[DFT-r2SCAN] HgCd3O4 [Cmmm]: shear modulus G = 38 GPa, elastic modulus (E) = 102 GPa
[r²SCAN+rVV10] Zr3Ni3As4 [I-43d]: shear modulus G = 79 GPa, elastic modulus (E) = 202 GPa
[r²SCAN+U] TiVO4 (titanium vanadium oxide) [P2/m, #10]: shear modulus G = 58 GPa, elastic modulus (E) = 158 GPa
[DFT-r2SCAN] intermetallic YZrRe2Os2 [P3m1, #156]: shear modulus G = 60 GPa, elastic modulus (E) = 165 GPa
[r²SCAN+rVV10] Y2C2Te [Pnma, #62]: shear modulus G = 45 GPa, elastic modulus (E) = 115 GPa
[r²SCAN+U] cobalt manganite [I41/amd, #141]: shear modulus G = 60 GPa, elastic modulus (E) = 159 GPa
[DFT-r2SCAN] Ca2Ge3O8 [R-3c]: shear modulus G = 73 GPa, elastic modulus (E) = 184 GPa
[r²SCAN+rVV10] (C2H6)(S12) [R-3m, #166]: shear modulus G = 5 GPa, elastic modulus (E) = 13 GPa
[r²SCAN+U] Ba2V3O8 (barium vanadium oxide) [Pba2, #32]: shear modulus G = 33 GPa, elastic modulus (E) = 84 GPa
[DFT-r2SCAN] nickel(III) oxide [R-3c, #167]: shear modulus G = 86 GPa, elastic modulus (E) = 229 GPa
[DFT-r2SCAN] Na2BaO2 (sodium barium oxide) [P-3m1, #164]: shear modulus G = 36 GPa, elastic modulus (E) = 90 GPa
[r²SCAN+rVV10] TlSiTe2 [P-421c, #114]: shear modulus G = 10 GPa, elastic modulus (E) = 26 GPa
[DFT-r2SCAN] Ir5Si4 [P21/m]: shear modulus G = 98 GPa, elastic modulus (E) = 259 GPa
[DFT-r2SCAN] Li2Sc3Zr5N9 (lithium scandium zirconium nitride) [Pm, #6]: shear modulus G = 134 GPa, elastic modulus (E) = 324 GPa
[DFT-r2SCAN] K2MnRhH6 (potassium manganese rhodium hydride) [Fm-3m, #225]: shear modulus G = 33 GPa, elastic modulus (E) = 80 GPa
[r²SCAN+rVV10] copper magnesium tin selenide [I-42m, #121]: shear modulus G = 22 GPa, elastic modulus (E) = 58 GPa